formula; symmetry; case; functional; remark; formation energy [eV]
triclinic Ga₆As₅Sb; No. 1; neutral interstitial Cu (Cuᵢ), 24-atom cell, from the pure elements; GGA-PBEsol; doubtful; 1.58
fluorite-type titanium hydride; -; neutral Ti monovacancy (V_Ti), 48-atom cell, Ti-rich; DFT-LDA; doubtful: it includes the strain energy of another functional's geometry; 2.80
monoclinic GaAlO₃; No. 8; neutral Ga monovacancy (V_Ga) (6-fold site), 30-atom cell, from the pure elements; DFT-LDA; doubtful: it includes the strain energy of another functional's geometry; 10.13
cubic Mg₄SnPbO₈; No. 216; neutral O monovacancy (V_O) (next to 3 Mg and 1 Pb), 28-atom cell, from the pure elements; GGA-PBE; -; 1.82
Ta6CN2; P312; neutral Ta vacancy, 27-atom cell, from the pure elements; GGA-PBEsol; -; 3.86
orthorhombic ordered Hf₀.₂₅Zr₀.₇₅O₂; No. 25; neutral antisite Hf on the Zr sublattice (Hf_Zr) (site 1 of 2), 24-atom cell, from the pure elements; GGA-PBEsol; doubtful; -0.29
tetragonal LaBi₂O₄Cl; No. 123; neutral antisite La on the Bi sublattice (La_Bi), 32-atom cell, from the pure elements; r²SCAN; -; -6.10
rhombohedral LaYAl₂O₆; No. 155; neutral antisite La on the Y sublattice (La_Y), 40-atom cell, from the pure elements; GGA-PBEsol; -; -0.03
Al2AsSb; P-4m2; neutral Sb-on-As antisite, 32-atom cell, from the pure elements; DFT-LDA; doubtful: it includes the strain energy of another functional's geometry; 0.39
rhombohedral Ga₂AsBi; No. 160; neutral Ga monovacancy (V_Ga) (next to 1 As and 3 Bi), 28-atom cell, from the pure elements; r²SCAN; doubtful: it includes the strain energy of another functional's geometry; 0.52
hexagonal ordered Ge₁.₅Si₁.₅N₄; No. 174; neutral N monovacancy (V_N) (next to 2 Ge and 1 Si), 28-atom cell, from the pure elements; PET-OMat-S (machine-learned potential); -; 2.78
half-Heusler LaPtBi; F-43m; neutral Bi interstitial, 24-atom cell, from the pure elements; PET-OMat-S (machine-learned potential); -; 2.73
monoclinic Ga₅AlP₂As₄; No. 6; neutral antisite P on the As sublattice (P_As) (site 3 of 4), 24-atom cell, from the pure elements; DFT-LDA; doubtful: it includes the strain energy of another functional's geometry; -0.16
alpha-tantalum hemicarbide; -; neutral C monovacancy (V_C), 27-atom cell, C-rich; PET-OMat-S (machine-learned potential); -; 2.82
tetragonal ordered HgTe₀.₅Se₀.₅; No. 115; neutral antisite Hg on the Se sublattice (Hg_Se), 32-atom cell, from the pure elements; DFT-LDA; doubtful: it includes the strain energy of another functional's geometry; 3.56
Ta2O5; Pbam; neutral Ta interstitial, 28-atom cell, O-rich; GGA-PBEsol; -; 13.54